Rb3Au7 [Cmmm, orthorhombic]; r2SCAN+rVV10, from the optical spectrum; Drude plasma frequency 3.48 eV
LiAuZn2 [Fm-3m, cubic], wavelength: 633, thickness: 10; r2SCAN, from the optical spectrum; Drude plasma frequency 8.63 eV
KBa3Bi4O12 [Pmm2, orthorhombic]; r2SCAN, from the optical spectrum; Drude plasma frequency 3.74 eV
AlB2-type CaGa2 [P6/mmm, hexagonal]; r2SCAN, from the optical spectrum; Drude plasma frequency 4.50 eV
Ba2CuHg [Fm-3m, cubic]; r2SCAN, from the optical spectrum; Drude plasma frequency 4.65 eV
SrGaGe [P-6m2]; r2SCAN, from the optical spectrum; Drude plasma frequency 4.47 eV
MgSb [P6_3/mmc, hexagonal]; r2SCAN, from the optical spectrum; Drude plasma frequency 5.94 eV
MgCuAl2 [Cmcm, orthorhombic]; r2SCAN, from the optical spectrum; Drude plasma frequency 6.53 eV